Si(111), with one H on each top Si atom, then modified (added H: 3.5 per nm²), recoil ejection of SiH2 from the surface, whole SiH2 group kicked along the outward surface normal, 2 Si–Si bonds to the surface, group's Si atom 0.94 Å below the topmost atom, 1.15 nm² cell, 0 K; PBEsol on r2SCAN geometries (remark: the same calculation in r2SCAN missed its lab check on differences between elements' cohesive energies); frozen-atom removal energy (to take neutral SiH2 far away with every atom frozen) 5.05 eV